First-principles data

InSiO3 (space group P-31m) by DFT (r2SCAN) -> vib. free energy (50 K) 86 meV/atom, vib. free energy (100 K) 85 meV/atom, vib. free energy (200 K) 78 meV/atom, vib. free energy (298 K) 66 meV/atom, vib. free energy (600 K) -5 meV/atom, vib. free energy (1000 K) -150 meV/atom
tetragonal BaYMn<sub>2</sub>O<sub>5</sub> (space group #129) by r²SCAN+U -> mean phonon frequency ⟨ω⟩ for Ba atoms 96 cm^-1, mean phonon frequency ⟨ω⟩ for Y atoms 162 cm^-1, mean phonon frequency ⟨ω⟩ for Mn atoms 263 cm^-1, mean phonon frequency ⟨ω⟩ for O atoms 356 cm^-1
dolomite calcium magnesium carbonate (space group #148), holes in the valence band by r²SCAN + SOC (remark: The holes are so heavy that they may hop rather than move in bands, which the calculation assumes) -> Seebeck coefficient at 600 K and a carrier concentration of 1e+18 cm⁻³ 882 μV/K, Seebeck coefficient at 600 K and a carrier concentration of 1e+19 cm⁻³ 683 μV/K, Seebeck coefficient at 600 K and a carrier concentration of 1e+20 cm⁻³ 485 μV/K, Seebeck coefficient at 600 K and a carrier concentration of 1e+21 cm⁻³ 285 μV/K
tetragonal Ti<sub>2</sub>FePtSb<sub>2</sub> (space group #122) by DFT (r2SCAN) -> rms displacement of Ti along c at 298 K 0.069 Å, square root of the mean-square displacement (MSD) of Ti along an axis normal to c at 298 K 0.069 Å, rms displacement of Fe along c at 298 K 0.064 Å, square root of the mean-square displacement (MSD) of Fe along an axis normal to c at 298 K 0.065 Å, rms displacement of Pt along c at 298 K 0.063 Å, square root of the mean-square displacement (MSD) of Pt along an axis normal to c at 298 K 0.063 Å